First-principles data

When Zr5Nb3Cd2Al4 (Pmm2) is calculated with r2SCAN, the density is 6.63 g cm⁻³, the E_compound − E_competing phases is 50 meV per atom, the atomization energy per atom is 4.90 eV per atom and the DOS at EF is 0.46 per eV per atom.
We ran r2SCAN+rVV10 on the tantalum nickel germanide Ta4Ni5Ge5 (I-4) and found that its magnetization M is 0.00 μB/atom.
We ran r2SCAN on the scandium phosphide Sc2P3 (Pmn21) and found that its magnetization M is 0.00 μB/atom.
When Ta3Cl7 (Cmce) is calculated with r2SCAN, the magnetization M is 0.00 μB/atom.